First-principles data

With PBEsol+DMFT at 600 K with a fixed double counting, paramagnetic, we obtain for TcMn₂Os in P4/mmm (double counting: fixed, kelvin: 600) a paramagnetic DMFT band gap of 0.0 eV, a max. long-lived local moment m_z (DMFT, PM phase) of 2.60 μ_B and a largest single-axis instantaneous local moment from dynamical mean-field theory of 3.03 μ_B.
Calculations on Hf₂SiO₆ in P1̄ with r²SCAN yield a net magnetic moment μ of 0.0 μB/atom.
Calculations on NaCa₆NiGe₂O₁₂ in R32 with r²SCAN yield a net magnetic moment μ of 0.0 μB/atom.
With r²SCAN, we obtain for Fe₃Sc₅O₁₂ in P31m a ρ_calc of 4.30 g/cm³, an energy relative to competing phases of 51 meV atom⁻¹ and a cohesive energy of the solid of 6.40 eV atom⁻¹.